Calculated properties

Task: estimate the PET-MAD-S 1.6 (machine-learned potential) result for trigonal Ag$_{2}$RbSe$_{2}$Tl (P$\bar{3}$m1, no. 164) (P-3m1 order with 62% unlike pairs).
Answer: ΔE relative to the P$\bar{3}$m1 ordered structure (25% unlike pairs) 10.02 meV/atom